First-principles data

At the ωB97M-V/SMD//B3LYP-D4 level, the first transition state in the aqueous cleavage of the Si-O bond of Si(OH)3-OB(OH)2 (a cluster model of borosilicate glass) by HF (3 further explicit waters, etchant at 1 mol/L, associative path; at this point: Si-F forms) shows a Wiberg bond index of the Si–O bond to the leaving group of 0.68, an intrinsic atomic orbital partial charge on the central silicon atom of 1.93 e, a q_IAO(leaving O) of -0.87 e and a Wiberg bond order of the Si–F bond being formed of 0.19.

At the ωB97M-V/SMD//B3LYP-D4 level, the first transition state in the aqueous cleavage of the Si-O bond of Si(OH)3-OSi(OH)3 (a cluster model of SiO2) by F⁻ with NH4⁺ (3 further explicit waters, etchant at 1 mol/L, its parts already together, associative path; at this point: Si-F forms) shows a Wiberg bond index of the Si–O bond to the leaving group of 0.69, an intrinsic atomic orbital partial charge on the central silicon atom of 1.91 e, a q_IAO(leaving O) of -1.03 e and a Wiberg bond order of the Si–F bond being formed of 0.24.

At the ωB97M-V/SMD//B3LYP-D4 level, the second transition state in the aqueous cleavage of the Si-O bond of SiF2-O in the ring SiF2O(SiH2O)3 (a cluster model of SiO2) by HF (3 further explicit waters, etchant at 1 mol/L, associative path; at this point: Si-O forms) shows a Wiberg bond index of the Si–O bond to the leaving group of 0.64, an intrinsic atomic orbital partial charge on the central silicon atom of 1.98 e, a q_IAO(leaving O) of -1.01 e and a Wiberg bond order of the Si–O bond being formed of 0.05.

At the ωB97M-V/SMD//B3LYP-D4 level, the second intermediate in the aqueous cleavage of the Si-O bond of SiF3-OSiH3 (a cluster model of SiO2) by water (helped by H2PO4⁻) (3 further explicit waters, etchant at 1 mol/L, associative path; at this point: adduct) shows a Wiberg bond index of the Si–O bond to the leaving group of 0.65, an intrinsic atomic orbital partial charge on the central silicon atom of 2.00 e and a q_IAO(leaving O) of -1.01 e.

At the ωB97M-V/SMD//B3LYP-D4 level, the third intermediate in the aqueous cleavage of the Si-O bond of Si(NH2)3-OSiH3 (a cluster model of silicon oxynitride) by acid hydrolysis with H3O⁺ (3 further explicit waters, etchant at 1 mol/L, associative path; at this point: adduct) shows a Wiberg bond index of the Si–O bond to the leaving group of 0.58, an intrinsic atomic orbital partial charge on the central silicon atom of 1.78 e and a q_IAO(leaving O) of -1.04 e.

At the ωB97M-V/SMD//B3LYP-D4 level, the third transition state in the aqueous cleavage of the Si-O bond of Si(OH)2-O in the ring Si(OH)2O(Si(OH)2O)3 (a cluster model of SiO2) by water (3 further explicit waters, in pure water, associative path; at this point: H transfer) shows a Wiberg bond index of the Si–O bond to the leaving group of 0.43, an intrinsic atomic orbital partial charge on the central silicon atom of 1.87 e and a q_IAO(leaving O) of -0.93 e.

At the ωB97M-V/SMD//B3LYP-D4 level, the Si(OSiH3)2F-OSiH3 cluster model of SiO2 at the first transition state of silicon–oxygen bond scission by HF2⁻ in water (3 further explicit waters, etchant at 1 mol/L, associative path; at this point: Si-F forms) shows a Wiberg bond index of the Si–O bond to the leaving group of 0.72, an intrinsic atomic orbital partial charge on the central silicon atom of 1.97 e, a q_IAO(leaving O) of -1.01 e and a Wiberg bond order of the Si–F bond being formed of 0.13.

At the ωB97M-V/SMD//B3LYP-D4 level, the first transition state in the aqueous cleavage of the Si-O bond of Si(OH)2(O⁻)-OSiH3 (a cluster model of SiO2 in an alkali) by H3PO4 (3 further explicit waters, etchant at 1 mol/L, associative path; at this point: Si-O forms) shows a Wiberg bond index of the Si–O bond to the leaving group of 0.62, an intrinsic atomic orbital partial charge on the central silicon atom of 1.88 e, a q_IAO(leaving O) of -1.04 e and a Wiberg bond order of the Si–O bond being formed of 0.26.

At the ωB97M-V/SMD//B3LYP-D4 level, the second intermediate in the aqueous cleavage of the Si-O bond of Si(OH)3-OSiH3 (a cluster model of SiO2) by HF with H3O⁺ (3 further explicit waters, etchant at 1 mol/L, its parts already together, associative path; at this point: adduct) shows a Wiberg bond index of the Si–O bond to the leaving group of 0.36, an intrinsic atomic orbital partial charge on the central silicon atom of 1.94 e, a q_IAO(leaving O) of -0.86 e and a Wiberg bond index (WBI) for the new Si-F bond of 0.54.

According to ωB97M-V/SMD//B3LYP-D4, the first intermediate in the aqueous cleavage of the Si-O bond of SiF3-OSiH3 (a cluster model of SiO2) by NH3 (3 further explicit waters, etchant at 1 mol/L, associative path; at this point: adduct) has a Wiberg bond index of the Si–O bond to the leaving group of 0.70, an intrinsic atomic orbital partial charge on the central silicon atom of 2.03 e and a q_IAO(leaving O) of -1.03 e.

According to ωB97M-V/SMD//B3LYP-D4, the third intermediate in the aqueous cleavage of the Si-O bond of Si(OH)3-OSn(OH)3 (a cluster model of a silicate of Sn) by HF2⁻ (3 further explicit waters, etchant at 1 mol/L, associative path; at this point: adduct) has a Wiberg bond index of the Si–O bond to the leaving group of 0.41, an intrinsic atomic orbital partial charge on the central silicon atom of 1.91 e, a q_IAO(leaving O) of -0.85 e and a Wiberg bond index (WBI) for the new Si-F bond of 0.50.

At the ωB97M-V/SMD//B3LYP-D4 level, the third transition state in the aqueous cleavage of the Si-O bond of Si(OH)F2-OSiH3 (a cluster model of SiO2) by water (3 further explicit waters, in pure water, associative path; at this point: H transfer) shows a Wiberg bond index of the Si–O bond to the leaving group of 0.45, an intrinsic atomic orbital partial charge on the central silicon atom of 1.97 e and a q_IAO(leaving O) of -0.91 e.

According to ωB97M-V/SMD//B3LYP-D4, the intermediate in the aqueous cleavage of the Si-O bond of Si(OH)3-OB(OH)3⁻ (a cluster model of borosilicate glass) by OH⁻ (3 further explicit waters, etchant at 1 mol/L, associative path; at this point: adduct) (remark: continuum solvation is poor at so high a charge) has a Wiberg bond index of the Si–O bond to the leaving group of 0.67, an intrinsic atomic orbital partial charge on the central silicon atom of 1.85 e and a q_IAO(leaving O) of -0.90 e.

At the ωB97M-V/SMD//B3LYP-D4 level, the first intermediate in the aqueous cleavage of the Si-O bond of Si(OH)2-O in the ring Si(OH)2O(SiH2O)3 (a cluster model of SiO2) by water (3 further explicit waters, in pure water, associative path; at this point: adduct) shows a Wiberg bond index of the Si–O bond to the leaving group of 0.68, an intrinsic atomic orbital partial charge on the central silicon atom of 1.89 e and a q_IAO(leaving O) of -1.01 e.

According to ωB97M-V/SMD//B3LYP-D4, the first transition state in the aqueous cleavage of the Si-O bond of Si(C2H5)(OH)2-OSiH3 (a cluster model of a low-k film or a silane's monolayer) by water (helped by H3PO4) (3 further explicit waters, etchant at 1 mol/L, associative path; at this point: Si-O forms) has a Wiberg bond index of the Si–O bond to the leaving group of 0.63, an intrinsic atomic orbital partial charge on the central silicon atom of 1.78 e, a q_IAO(leaving O) of -1.01 e and a Wiberg bond order of the Si–O bond being formed of 0.20.

According to ωB97M-V/SMD//B3LYP-D4, the second transition state in the aqueous cleavage of the Si-O bond of Si(OH)-O at a corner of the cube Si8O12, whose other corners bear H (a cluster model of SiO2) by water (3 further explicit waters, in pure water, associative path; at this point: Si-O breaks and 4 H transfers) has a Wiberg bond index of the Si–O bond to the leaving group of 0.35, an intrinsic atomic orbital partial charge on the central silicon atom of 1.88 e and a q_IAO(leaving O) of -0.95 e.

At the ωB97M-V/SMD//B3LYP-D4 level, the second transition state in the aqueous cleavage of the Si-O bond of SiF2-O in the ring SiF2O(SiH2O) (a cluster model of strained SiO2) by acid hydrolysis with H3O⁺ (3 further explicit waters, etchant at 1 mol/L, associative path; at this point: Si-O breaks and 2 H transfers) shows a Wiberg bond index of the Si–O bond to the leaving group of 0.45, an intrinsic atomic orbital partial charge on the central silicon atom of 2.00 e and a q_IAO(leaving O) of -0.95 e.

At the ωB97M-V/SMD//B3LYP-D4 level, the second intermediate in the aqueous cleavage of the Si-O bond of Si(OSiH3)2(OH)-OH (a cluster model of SiO2) by HF with H3O⁺ (3 further explicit waters, etchant at 1 mol/L, its parts already together, associative path; at this point: adduct) shows a Wiberg bond index of the Si–O bond to the leaving group of 0.74, an intrinsic atomic orbital partial charge on the central silicon atom of 1.93 e, a q_IAO(leaving O) of -0.91 e and a Wiberg bond index (WBI) for the new Si-F bond of 0.52.

At the ωB97M-V/SMD//B3LYP-D4 level, the first intermediate in the aqueous cleavage of the Si-O bond of Si(OH)3-OAl(OH)2(H2O) (a cluster model of a silicate of Al) by HF with H3O⁺ (3 further explicit waters, etchant at 1 mol/L, its parts already together, associative path; at this point: adduct) shows a Wiberg bond index of the Si–O bond to the leaving group of 0.73, an intrinsic atomic orbital partial charge on the central silicon atom of 1.90 e, a q_IAO(leaving O) of -1.08 e and a Wiberg bond index (WBI) for the new Si-F bond of 0.38.

According to ωB97M-V/SMD//B3LYP-D4, the intermediate in the aqueous cleavage of the Si-O bond of Si(OSiH3)F2-OSiH3 (a cluster model of SiO2) by acetic acid (3 further explicit waters, etchant at 1 mol/L, associative path; at this point: adduct) has a Wiberg bond index of the Si–O bond to the leaving group of 0.68, an intrinsic atomic orbital partial charge on the central silicon atom of 1.95 e and a q_IAO(leaving O) of -1.00 e.

At the ωB97M-V/SMD//B3LYP-D4 level, the fourth transition state in the aqueous cleavage of the Si-O bond of Si(OH)3-OGe(OH)3 (a cluster model of SiGe's oxide) by water (helped by H3PO4) (3 further explicit waters, etchant at 1 mol/L, associative path; at this point: Si-O breaks) shows a Wiberg bond index of the Si–O bond to the leaving group of 0.22, an intrinsic atomic orbital partial charge on the central silicon atom of 1.89 e and a q_IAO(leaving O) of -0.82 e.

At the ωB97M-V/SMD//B3LYP-D4 level, the first intermediate in the aqueous cleavage of the Si-O bond of Si(CH=CH2)(OH)2-OSiH3 (a cluster model of a low-k film or a silane's monolayer) by HF with H3O⁺ (3 further explicit waters, etchant at 1 mol/L, its parts already together, associative path; at this point: adduct) shows a Wiberg bond index of the Si–O bond to the leaving group of 0.49, an intrinsic atomic orbital partial charge on the central silicon atom of 1.81 e, a q_IAO(leaving O) of -0.99 e and a Wiberg bond index (WBI) for the new Si-F bond of 0.48.

According to ωB97M-V/SMD//B3LYP-D4, the fourth transition state in the aqueous cleavage of the Si-O bond of SiF3-OSi(OSiH3)3 (a cluster model of SiO2) by water (3 further explicit waters, in pure water, associative path; at this point: Si-O breaks) has a Wiberg bond index of the Si–O bond to the leaving group of 0.24, an intrinsic atomic orbital partial charge on the central silicon atom of 2.05 e and a q_IAO(leaving O) of -0.87 e.

According to ωB97M-V/SMD//B3LYP-D4, the second intermediate in the aqueous cleavage of the Si-O bond of Si(OH)2-O in the ring Si(OH)2O(SiH2O)3 (a cluster model of SiO2) by water (helped by H3PO4) (3 further explicit waters, etchant at 1 mol/L, associative path; at this point: adduct) has a Wiberg bond index of the Si–O bond to the leaving group of 0.32, an intrinsic atomic orbital partial charge on the central silicon atom of 1.88 e and a q_IAO(leaving O) of -0.85 e.

According to ωB97M-V/SMD//B3LYP-D4, the first transition state in the aqueous cleavage of the Si-O bond of Si(OSiH3)2(CH3)-OSiH3 (a cluster model of a low-k organosilicate) by HF with H3PO4 (3 further explicit waters, etchant at 1 mol/L, its parts already together, associative path; at this point: Si-F forms and H transfer) has a Wiberg bond index of the Si–O bond to the leaving group of 0.60, an intrinsic atomic orbital partial charge on the central silicon atom of 1.78 e, a q_IAO(leaving O) of -0.99 e and a Wiberg bond order of the Si–F bond being formed of 0.18.

At the ωB97M-V/SMD//B3LYP-D4 level, the third intermediate in the aqueous cleavage of the Si-O bond of SiF3-OSiF3 (a cluster model of SiO2) by HF2⁻ (3 further explicit waters, etchant at 1 mol/L, associative path; at this point: adduct) shows a Wiberg bond index of the Si–O bond to the leaving group of 0.63, an intrinsic atomic orbital partial charge on the central silicon atom of 2.07 e and a q_IAO(leaving O) of -1.02 e.

According to ωB97M-V/SMD//B3LYP-D4, transition state 3 in the aqueous-phase Si–O scission of the SiO2 model cluster Si(OH)3-OSiH3 by HF (1 further explicit water, etchant at 1 mol/L, associative path; at this point: Si-O breaks) has a Wiberg bond index of the Si–O bond to the leaving group of 0.25, an intrinsic atomic orbital partial charge on the central silicon atom of 1.95 e and a q_IAO(leaving O) of -0.86 e.

At the ωB97M-V/SMD//B3LYP-D4 level, the fourth transition state in the aqueous cleavage of the Si-O bond of Si(OSiH3)3-OH (a cluster model of SiO2) by HF with HCl (3 further explicit waters, etchant at 1 mol/L, its parts already together, associative path; at this point: H transfer) shows a Wiberg bond index of the Si–O bond to the leaving group of 0.58, an intrinsic atomic orbital partial charge on the central silicon atom of 1.93 e and a q_IAO(leaving O) of -0.73 e.

At the ωB97M-V/SMD//B3LYP-D4 level, the second intermediate in the aqueous cleavage of the Si-O bond of Si(OH)F2-OSiH3 (a cluster model of SiO2) by F⁻ (6 further explicit waters, etchant at 1 mol/L, associative path; at this point: adduct) shows a Wiberg bond index of the Si–O bond to the leaving group of 0.54, an intrinsic atomic orbital partial charge on the central silicon atom of 1.93 e and a q_IAO(leaving O) of -1.02 e.

According to ωB97M-V/SMD//B3LYP-D4, the first intermediate in the aqueous cleavage of the Si-O bond of SiF3-OPO(OH)2 (a cluster model of phosphosilicate glass) by HF (3 further explicit waters, etchant at 1 mol/L, associative path; at this point: adduct) has a Wiberg bond index of the Si–O bond to the leaving group of 0.61, an intrinsic atomic orbital partial charge on the central silicon atom of 2.07 e and a q_IAO(leaving O) of -0.98 e.

At the ωB97M-V/SMD//B3LYP-D4 level, the third transition state in the aqueous cleavage of the Si-O bond of Si(OH)-O at a corner of the prism Si6O9, on the edge between its two triangles, whose other corners bear H (a cluster model of SiO2) by water (3 further explicit waters, in pure water, associative path; at this point: Si-O breaks and 2 H transfers) shows a Wiberg bond index of the Si–O bond to the leaving group of 0.31, an intrinsic atomic orbital partial charge on the central silicon atom of 1.87 e and a q_IAO(leaving O) of -0.95 e.

At the ωB97M-V/SMD//B3LYP-D4 level, the second transition state in the aqueous cleavage of the Si-O bond of Si(OH)2(O⁻)-OSiH3 (a cluster model of SiO2 in an alkali) by H3PO4 (3 further explicit waters, etchant at 1 mol/L, associative path; at this point: Si-O breaks and H transfer) shows a Wiberg bond index of the Si–O bond to the leaving group of 0.40, an intrinsic atomic orbital partial charge on the central silicon atom of 1.87 e and a q_IAO(leaving O) of -0.92 e.